Simulation summary

At the DFT (r2SCAN) level, LaLiSTe (space group R-3m, No. 166) (-0.75% biaxial strain in the (10-10) plane) shows a min. optical phonon freq. at Γ (imag. as negative) of 53.07 1/cm.
According to DFT (PBEsol), Y₃RuZn₂ (space group P4/mmm, No. 123) has a second-order elastic constant C33 of 100.8 GPa, a second-order elastic constant C44 of 42.14 GPa, a Poisson's ratio (Voigt–Reuss–Hill average) of 0.302, an isotropic aggregate VP of 4.418 km/s, a polycrystalline transverse sound velocity of 2.351 km/s and a Debye temperature derived from elastic moduli of 284.1 K.
According to WC, Y₂CN₂O₂ (space group P6₃/mmc, No. 194) (remark: doubtful: it includes the strain energy of another functional's geometry) has a formation energy per atom of -2.3 eV/atom.
At the rVV10 level, Ta3Si4 (space group I4/mmm) shows a DOS within ~0.2 eV of EF of 0.426 states/eV per atom.
According to DFT-LDA, PdNi₂Al (space group P4/mmm, No. 123) (-1% uniaxial strain along [001]) has a net magnetization of 0.1 μB per atom.
At the HSEsol+SOC level, purple plague (AuAl₂) (space group Fm-3m, No. 225) (-1.5% biaxial strain in the (111) plane) shows a DOS within ~0.2 eV of EF of 0.248 states/eV per atom, an avg. Fermi velocity vF of 11.64 10⁵ m/s, an E_strained − E_unstrained of 3.524 meV/atom and an average in-plane stress (tensile positive) of -2.671 GPa.
At the DFT (PBEsol) level, TiVSn2O8 (space group Immm) (remark: without LO-TO splitting) shows a top zone-centre optical mode of 761 1/cm.
At the HISS level, CoPdNi₂ (space group R3m, No. 160) (+2.4% biaxial strain in the (0001) plane) shows a computed band gap Eg of 0.0 eV.
According to EAM (force field), Pt₆MgAl (space group Fm-3m, No. 225) has a bulk elastic modulus of 238 GPa.
At the mBEEF level, SrPb₃S₄ (space group R-3m, No. 166) (+1% uniaxial strain along [1-100], other dimensions held) shows an E_strained − E_unstrained of 0.634 meV/atom and a longitudinal stress in uniaxial tension (+) or compression (−) of 0.917 GPa.
According to r²SCAN+D3(BJ)-ATM, Sr3Bi2O8 (space group R-3m) has a hole effective mass (harmonic mean over directions) of 0.925 m_e.
At the DFT (PBEsol) level, LaAuGa₆ (space group P4/mmm, No. 123) (-2% biaxial strain in the (100) plane) shows a DOS within ~0.2 eV of EF of 0.255 states/eV per atom and an average in-plane stress (tensile positive) of -3.025 GPa.
At the DFT-LDA level, Ba₄SiGe (space group R-3m, No. 166) (remark: without LO-TO splitting) shows a top zone-centre optical mode of 192 1/cm.
At the r²SCAN+D4 level, Ra₃SrO₄ (space group Cmmm, No. 65) shows a min. optical phonon freq. at Γ (imag. as negative) of -58.05 1/cm, an average high-frequency dielectric constant of 3.890 and a mean long-wavelength refractive index of 1.972.
At the PBEsol+D3(BJ) level, HgZn₃S₄ (space group Cm, No. 8) (at 1 GPa) shows a V/N of 20 Å³ per atom.
At the PET-MAD-S 1.6 (machine-learned potential) level, InB₄As₅ (space group Imm2, No. 44) shows a formation energy per atom of 0.0 eV/atom.
According to MN15-L, BaSnS₂ (space group Pm, No. 6) has a me* of 0.34 m_e.
According to rVV10, NBrCl (space group P-1) (+1.6% biaxial strain in the (100) plane) (remark: without LO-TO splitting) has a top zone-centre optical mode of 2303 1/cm.
According to hybrid DFT (HSE06), SrCaAsI (space group R3m, No. 160) has a V/N of 34 Å³ per atom.
According to PET-OMat-S (machine-learned potential), Mo3AsP2 (space group P-6m2) has a second-order elastic constant C44 of 163.4 GPa, a Poisson's ratio (Voigt–Reuss–Hill average) of 0.235, an isotropic aggregate VP of 6.874 km/s, a polycrystalline transverse sound velocity of 4.043 km/s and a Debye temperature derived from elastic moduli of 540.1 K.
According to DFT (PBEsol), Cu2P (space group Fm-3m) has a min. optical phonon freq. at Γ (imag. as negative) of 159.7 1/cm, an electron-phonon coupling strength λ of 0.273 and an electronic mean free path at T = 300 K of 12.65 nm.
According to DFT (PBEsol), KC2N2Br (space group C2/m) has a V/N of 24 Å³ per atom.
According to rMS-RPBEl, Rb₂Pd₃Se₄ (space group Fmmm, No. 69) has a computed band gap Eg of 1.2 eV.
According to ωB97X, Mg₂ZnS₃ (space group Cc, No. 9) has a computed direct gap Eg,dir of 8.784 eV.